DFT results

crystal	theory	remark	thermochemical threshold Eth(0 K) [eV]
gas-phase dissociative ionization e⁻ + In(allyl)Me2 → InMe2⁺ + allyl + 2 e⁻	r2SCAN-D4//ωB97X-D3(BJ)	not checked against measurements	7.69
gas-phase dissociative electron attachment e⁻ + GeEtCl → GeEt⁻ + Cl	CCSD(T)//ωB97X-D3(BJ)	not checked against measurements	3.24